{"formula": "gas-phase reaction SiH3OC(CF3)(CHC(CF3)(O)) → SiHOC(CF3)(CHC(CF3)(O)) + H2", "xc": "ωB97M-V//PBE0-D3(BJ)", "remark": "not checked against measurements; a ground state's spin is unsure", "reaction enthalpy at 298 K [kJ/mol]": 106.7}
{"formula": "clean amorphous InGaZnO4", "case": "I atom (bonded to 3 Zn of the surface) of reacted SiH2I2 (split into H2ISi (on O) and I (on Zn)), coverage = 0.86/nm2", "xc": "r2SCAN on r2SCAN+rVV10 geometries", "remark": "one small patch, and a learned potential made the glass; other products may be lower", "Bader charge of I (ground state) [e]": -0.41, "Bader charge of I (with the core hole, counting its charge) [e]": 0.17, "adsorbate's gain of Bader electrons with the core hole (which overstates the charge transfer)": 0.36}
{"formula": "zinc- and silicon-codoped wurtzite AlN, with 12.5% and 12.5% of cation sites occupied, respectively", "case": "zero external stress, random alloy modelled by one Al36Zn6Si6N48 SQS", "xc": "r2SCAN+rVV10", "remark": "this method missed its lab check", "electromechanical coupling kt² [%]": 4.7}
{"formula": "zincblende GaN doped with O on 6.25% of anion sites and compensated by vacancies on 2.08% of cation sites", "case": "fully relaxed Ga47N45O3 supercell", "xc": "DFT-LDA", "remark": "not checked against measurements", "energy relative to the wurtzite phase [meV per formula unit]": 13.1}
{"formula": "c-BAs", "case": "point defect Ga_B, neutral point defects, number density 1·10²⁰ cm⁻³", "xc": "r2SCAN + T-matrix and Boltzmann transport", "remark": "this method missed its lab check", "lattice thermal conductivity at 300 K (with only the defect's mass change) [W/(m K)]": 244, "lattice thermal conductivity at 300 K (with only the defect's force-constant change) [W/(m K)]": 253}
{"formula": "bare Mo(110) surface", "case": "surface Mo atom (bonded to 10 Mo, and to 2 N of the adsorbate; level with the adsorbate-free surface's top heavy atom; one of 2 alike) beside intact adsorbed N2, coverage = 0.89/nm2", "xc": "RPBE ΔSCF on r2SCAN+rVV10 geometries", "core-level Mo 3d5/2 binding energy (from the Fermi level, calibrated to one measured line) [eV]": 227.91, "core-level Mo 3d5/2 binding-energy shift (relative to the substrate's own line) [eV]": 0.02}
{"formula": "gaseous AsF5", "case": "name: arsenic pentafluoride", "xc": "r2SCAN-D4//ωB97X-D3(BJ)", "remark": "not checked against measurements", "adiabatic ionization energy (the cation is in loosely held pieces) [eV]": 13.62, "vertical electron affinity [eV]": 0.65, "adiabatic electron affinity [eV]": 2.79, "anion vertical detachment energy [eV]": 4.33}
{"formula": "hexagonal Zr5Sn3C", "sg": "P63/mcm", "case": "crystal structure from r2SCAN", "xc": "PBEsol + Boltzmann transport with a constant mean free path", "remark": "the same calculation in r2SCAN missed its lab check; so anisotropic that a polycrystal's value can lie far from the mean", "ordinary weak-field Hall coefficient at 295 K (negative if electron-like) (field along a) [×10⁻¹⁰ m³/C]": -1.80, "ordinary weak-field Hall coefficient at 295 K (negative if electron-like) (field along c) [×10⁻¹⁰ m³/C]": -8.44, "ordinary weak-field Hall coefficient at 295 K (negative if electron-like) (averaged over directions) [×10⁻¹⁰ m³/C]": -4.02}
{"formula": "cubic W", "sg": "Im-3m", "case": "(111) biaxial tension, equal in-plane strains, zero out-of-plane normal stress", "xc": "r²SCAN", "lowest phonon frequency (over a small supercell's wavevectors without the translations, negative if imaginary, at 10% biaxial strain) [THz]": 2.17}
{"formula": "hydroxylated anatase TiO2(001) (4.7 terminal OH per nm²) with adsorbed NO", "case": "non-dissociative adsorption, θ = 0.78 nm⁻²", "xc": "r2SCAN+rVV10", "remark": "not checked against measurements; the real surface's reconstruction is left out", "adsorption energy (negative if bound) [eV]": -0.30}
{"formula": "Al(CH3)2Cp adsorbed on Al/Sc-terminated Al3Sc(111)", "xc": "detailed balance with unit sticking on r2SCAN+rVV10//rev-vdW-DF2", "remark": "the same calculation in rev-vdW-DF2 missed its lab check on binding energies", "log10 of the desorption rate constant in s⁻¹ (200 °C)": 3.7, "log10 of the desorption rate constant in s⁻¹ (300 °C)": 6.2, "log10 of the desorption rate constant in s⁻¹ (400 °C)": 8.0}
{"formula": "silicon (100) surface, initially bare with p(2×2) buckled dimers, with 13.5 × 10¹⁴ H atoms/cm² adsorbed", "case": "removal of one surface atom as SiH4(g), 1.18 nm² surface cell", "xc": "r2SCAN+rVV10", "remark": "not checked against measurements; a rebuilt layer, which a real surface needn't reach; an upper bound", "removal energy (at the easiest site found, with any ligands taken from the surface) [eV]": 0.21}
{"formula": "aqueous equilibrium C3H12N2²⁺ ⇌ C3H11N2⁺ + H⁺", "case": "ligand, in any protonation state: 1,3-diaminopropane", "xc": "ωB97M-V/SMD//B3LYP-D4 with 12 explicit outer waters plus a DLPNO-CCSD(T) correction found without them", "remark": "the method's mean absolute error on like measurements is 1.0 log units; a structure keeps a stray imaginary mode", "pKa at 25 °C": 10.9}
{"formula": "an extra Ru atom in amorphous TiO2", "case": "Fermi level at mid-gap", "xc": "r²SCAN", "remark": "not checked against measurements; a learned potential made the glass", "most stable charge state [e]": 4}
{"formula": "reaction Rh(Me-amd)(CO)2* → Rh(Me-amd)(CO)* + CO* on Al/Rh-terminated RhAl(110)", "case": "Me-amd: N,N'-dimethylacetamidinate", "xc": "harmonic transition-state theory on rev-vdW-DF2", "remark": "this method missed its lab check on barriers", "log10 of the forward rate constant in s⁻¹ (200 °C)": 8.4, "log10 of the forward rate constant in s⁻¹ (300 °C)": 9.3, "log10 of the forward rate constant in s⁻¹ (400 °C)": 10.0, "log10 of the backward rate constant in s⁻¹ (300 °C, per site at unit coverages)": 2.8, "log10 of the reaction probability per collision from the gas (300 °C)": 0.0}
{"formula": "gaseous GeH3(SH)", "case": "name: (sulfanyl)germane", "xc": "ωB97X-D3(BJ)", "zero-point energy [eV]": 0.899, "lowest harmonic wavenumber [cm-1]": 168, "highest harmonic wavenumber [cm-1]": 2756}
{"formula": "amorphous SiO2 with 4.1 OH/nm²", "case": "reaction OH* + BuNH2 → C4H10N* + H2O (BuNH2 = butylamine), 1.45 nm² supercell", "xc": "r2SCAN+rVV10", "remark": "not checked against measurements; one patch of a glass that a learned potential made; the slab has a lower form", "reaction energy (from the separated reactants to the separated products) [eV]": 0.26, "reaction energy (from the separated reactants to the separated products, with the surface annealed) [eV]": 0.15}
{"formula": "Co(CO)3(NO) on bare alpha-Al2O3(0001)", "case": "non-dissociative adsorption, θ = 0.73 nm⁻²", "xc": "rev-vdW-DF2//r2SCAN+rVV10", "remark": "not checked against measurements; a bond of the surface opens", "adsorption energy (negative if bound) [eV]": -0.99}
{"formula": "atomic F adsorbed on hydroxylated MgO(111), with 13.1 bridging OH per nm²", "case": "coverage 1.09 per nm², reacted: on 3 Mg, HO came loose from the slab, and in the surface 3 Mg-O bonds opened", "xc": "r2SCAN+rVV10", "remark": "not checked against measurements; other products may be lower", "reactive adsorption energy from the gas (negative if exothermic) [eV]": -2.39}
{"formula": "gaseous SbH2", "xc": "PBE0-D3(BJ)", "dipole moment [D]": 0.24, "HOMO energy [eV]": -6.38, "computed HOMO-LUMO gap [eV]": 3.27, "zero-point energy [kJ/mol]": 28.4, "standard entropy at 298 K [J/(mol K)]": 235, "harmonic wavenumber of the strongest infrared band [cm-1]": 1955}
{"formula": "the gas-phase dissociation Hf(SiH3)4⁻ → Hf(SiH3)3 + SiH3⁻", "xc": "ωB97M-V//ωB97X-D3(BJ)", "remark": "not checked against measurements", "dissociation energy at 0 K [eV]": 3.46}
{"formula": "gas-phase dissociative ionization e⁻ + AlMe3(AsH3) → AlMe3⁺ + AsH3 + 2 e⁻", "xc": "PBE0-D3(BJ)//ωB97X-D3(BJ)", "remark": "not checked against measurements", "thermochemical threshold energy at 0 K [eV]": 9.13}
{"formula": "reaction Al(CH3)2* + CuCl* → Al(CH3)2Cl* + Cu* on the Al-terminated θ-CuAl2(001) surface", "xc": "rev-vdW-DF2", "remark": "this method puts whole depositions too far uphill; the surface itself rearranges", "reaction energy (each species adsorbed separately) [eV]": -0.32}
{"formula": "gas-phase reaction [Hf(SiH3)4]2 → 2 Hf(SiH3)4", "xc": "PBE0-D3(BJ)", "remark": "not checked against measurements", "dissociation enthalpy at 298 K [kJ/mol]": 514.8, "reaction entropy at 298 K and 1 bar [J/(mol K)]": 371}
{"formula": "N2 interstitial in amorphous In2O3", "case": "adjacent to a void, where the charge 0 state is an N2 molecule with no metal bound to either N, Fermi energy at the conduction band edge, relative to gaseous N2", "xc": "r²SCAN", "remark": "a learned potential made the glass; not checked against measurements; without dispersion; one site in one model", "formation energy (charge 0) [eV]": 1.10}
{"formula": "nitrogen substituting for oxygen in amorphous indium gallium zinc oxide (In:Ga:Zn = 1:1:4)", "case": "charge -1, as a nitride ion, with N bonded to Ga at 1.86 Å, Zn at 1.95 Å, Zn at 2.02 Å, In at 2.13 Å", "xc": "r²SCAN", "remark": "a learned potential made the glass", "highest harmonic wavenumber of the defect's atoms, with the host held [cm-1]": 655, "Bader charge of that N [e]": -1.56}
{"formula": "gas-phase cleavage of the parent ion SnHF⁺ into the fragment ion SnF⁺ and atomic H", "xc": "ωB97M-V//ωB97X-D3(BJ)", "remark": "not checked against measurements", "dissociation energy at 0 K [eV]": 0.40}
{"formula": "SiF(CH3)3* dissociation to Si(CH3)3* + F* at the (0001) surface of ruthenium", "xc": "harmonic transition-state theory on RPBE//rev-vdW-DF2", "remark": "a lower path, on which other bonds change too, may exist; only an estimate, as no saddle converged; the reactant is unbound in this method, so this means little", "log10 of the forward rate constant in s⁻¹ (200 °C)": -6.0, "log10 of the forward rate constant in s⁻¹ (300 °C)": -2.9, "log10 of the forward rate constant in s⁻¹ (400 °C)": -0.6}
{"formula": "the gas-phase dissociative electron attachment e⁻ + OsOCl3 → OsCl3 + O⁻", "xc": "B2GP-PLYP-D3(BJ)//ωB97X-D3(BJ)", "remark": "not checked against measurements", "thermochemical threshold energy at 0 K [eV]": 4.05}
{"formula": "m-ZrO2", "case": "point defect As_Zr, charge -2, spin 1/2, about C1 symmetry, nucleus: O with 3 Zr at 2.06 to 2.17 Å, 3.34 Å from the atom with the most spin", "xc": "HSE", "remark": "this charge is never the stable one", "principal ¹⁷O hyperfine value (smallest in size) [MHz]": -7.74, "principal ¹⁷O hyperfine value (middle in size) [MHz]": -7.92, "principal ¹⁷O hyperfine value (largest in size) [MHz]": -16.1, "core-polarization part of the isotropic ¹⁷O hyperfine coupling [MHz]": 1.97}
{"formula": "wurtzite GaN", "case": "V_Ga–F_N, charge 0, spin 1/2, about C1 symmetry, nucleus: Ga with 4 N at 1.93 to 1.95 Å, 1.93 Å from the atom with the most spin", "xc": "HSE", "quadrupole coupling eQVzz/h of ⁶⁹Ga [MHz]": 8.47, "field-gradient asymmetry η": 0.62, "net spin on the atom (in its Voronoi cell) [electrons]": -0.002, "net s spin on the atom (in its PAW sphere) [electrons]": -0.005, "net p spin on the atom (in its PAW sphere) [electrons]": -0.010, "net d spin on the atom (in its PAW sphere) [electrons]": 0.010}
{"formula": "the gas-phase reaction GeEt4 + NH3 → GeEt3(NH2) + C2H6", "xc": "ωB97M(2)//PBE0-D3(BJ)", "remark": "not checked against measurements", "reaction enthalpy at 298 K [kJ/mol]": -24.7}